Formula	Symmetry	Theory	Result
SnRh2La	No. 59	DFT-r2SCAN	imaginary part of the interband dielectric function at 3 eV 13; imaginary part of the interband dielectric function at 5 eV 7.4
MgSrGe	No. 129	DFT-r2SCAN	imaginary part of the interband dielectric function at 0.5 eV 3.6; imaginary part of the interband dielectric function at 0.75 eV 2.7; imaginary part of the interband dielectric function at 1 eV 2.6; imaginary part of the interband dielectric function at 1.25 eV 3.2; imaginary part of the interband dielectric function at 1.5 eV 4.9; imaginary part of the interband dielectric function at 2 eV 15
GaCuRhZr	No. 216	DFT-r2SCAN	imaginary part of the interband dielectric function at 0.5 eV 33; imaginary part of the interband dielectric function at 0.75 eV 8.8; imaginary part of the interband dielectric function at 1 eV 12; imaginary part of the interband dielectric function at 1.25 eV 39; imaginary part of the interband dielectric function at 1.5 eV 20; imaginary part of the interband dielectric function at 2 eV 9.8
YCoSi3	Cmmm	DFT-r2SCAN	imaginary part of the interband dielectric function at 0.5 eV 50; imaginary part of the interband dielectric function at 0.75 eV 26; imaginary part of the interband dielectric function at 1 eV 17; imaginary part of the interband dielectric function at 1.25 eV 15; imaginary part of the interband dielectric function at 1.5 eV 12; imaginary part of the interband dielectric function at 2 eV 14
WMoCr4	F-43m	DFT-r2SCAN	imaginary part of the interband dielectric function at 3 eV 26; imaginary part of the interband dielectric function at 5 eV 14
Al3RuHf	No. 221	DFT-r2SCAN	imaginary part of the interband dielectric function at 3 eV 13; imaginary part of the interband dielectric function at 5 eV 11
ScTiN2	P4/mmm	DFT-r2SCAN	imaginary part of the interband dielectric function at 3 eV 4.1; imaginary part of the interband dielectric function at 5 eV 8.6
Ga8Mg3La3	No. 71	DFT-r2SCAN	imaginary part of the interband dielectric function at 3 eV 19; imaginary part of the interband dielectric function at 5 eV 6.1